First-principles data

When AgCu2PSe4 (space group I-42m) is calculated with mTASK, the calculated widest DOS gap near the Fermi level EF is 1.024 eV and the calculated energy separation between the highest filled and lowest empty states is 1.024 eV.

We ran r2SCAN0 on Al2TaNbO8 (space group Cm) and found that its calculated widest DOS gap near the Fermi level EF is 6.428 eV and its calculated energy separation between the highest filled and lowest empty states is 6.428 eV.